LiNaTe2Zn (space group P3m1, no. 156)
functional: DFT-PBEsol
formation energy: -0.73 eV/atom

Ag5HF4 (space group R-3m)
functional: vdW-DF
remark: doubtful: it includes the strain energy of another functional's geometry
formation energy: -0.91 eV/atom

Se2SnTa (space group P6_3/mmc, no. 194)
functional: DFT-PBEsol
formation energy: -0.67 eV/atom

Cl4CuGa (space group P-1, no. 2)
functional: SevenNet-0+D3(BJ) (machine-learned potential)
formation energy: -1.03 eV/atom

Al3CuP2Se2 (space group P-4m2, no. 115)
functional: MS2
remark: doubtful: it includes the strain energy of another functional's geometry
formation energy: -0.70 eV/atom

Br5ClGeK2 (space group I4mm, no. 107)
functional: DFT-PBEsol
formation energy: -1.25 eV/atom

antimony(V) oxide (space group Cmmm, no. 65)
functional: DFT-r2SCAN
formation energy: -1.40 eV/atom
experiment: Sb2O5 (cubic): formation enthalpy = -234.4 kcal/mol, or -1.452 eV/atom (298 K)

Br2Cl2K2Mg (space group I4/mmm, no. 139)
functional: DFT-HSE06
remark: doubtful: it includes the strain energy of another functional's geometry
formation energy: -1.95 eV/atom

Cr2Mo2NbTa (space group Imm2, no. 44)
functional: WC
remark: doubtful: it includes the strain energy of another functional's geometry
formation energy: 0.05 eV/atom

GeSc2Te4 (space group R3m, no. 160)
functional: DFT (LDA)
remark: doubtful: it includes the strain energy of another functional's geometry
formation energy: -0.84 eV/atom

Mo2N2SiW (space group P4mm, no. 99)
functional: DFT (LDA)
remark: doubtful: it includes the strain energy of another functional's geometry
formation energy: -0.53 eV/atom

Ag2GeHgSe2Te2 (space group P1, no. 1)
functional: OFR2
remark: doubtful: it includes the strain energy of another functional's geometry
formation energy: -0.10 eV/atom

Br2Fr3H (space group P-3m1, no. 164)
functional: DFT-r2SCAN
formation energy: -1.41 eV/atom

As4W3 (space group I4/mmm, no. 139)
functional: DFT-PBEsol
formation energy: 0.10 eV/atom

C5H8NO3PTe (space group P21/c)
functional: r2SCAN+D3(BJ)
formation energy: -0.53 eV/atom

NiPdPt2Zr4 (space group P1, no. 1), P1 order with 56% unlike pairs
functional: PET-OMat-S (machine-learned potential)
formation energy: -0.85 eV/atom

ZnRhSi2 (space group P4/nmm)
functional: DFT-HSE06
formation energy: -0.39 eV/atom

zinc zirconate (space group I4/mcm, no. 140)
functional: DFT-PBEsol
formation energy: -2.26 eV/atom

Au4CuGa2Mn (space group P4/mmm, no. 123)
functional: rMS-RPBEl
remark: not the ground state; doubtful: it includes the strain energy of another functional's geometry
formation energy: -0.20 eV/atom

La2Rh (space group R-3m)
functional: DFT-HSE06
remark: doubtful: it includes the strain energy of another functional's geometry
formation energy: -0.68 eV/atom

Hf5S2Se4Te4 (space group P3m1, no. 156)
functional: r2SCAN-L
remark: doubtful: it includes the strain energy of another functional's geometry
formation energy: -1.31 eV/atom

Rb3ClBr2 (space group P-3m1)
functional: DFT-HSE06
formation energy: -1.98 eV/atom

Y3Pd3CdPb2 (space group Amm2)
functional: vdW-DF-C09
remark: doubtful: it includes the strain energy of another functional's geometry
formation energy: -0.76 eV/atom

C2HfN5Nb6 (space group Imm2, no. 44)
functional: r2SCAN+D3(BJ)
formation energy: -1.16 eV/atom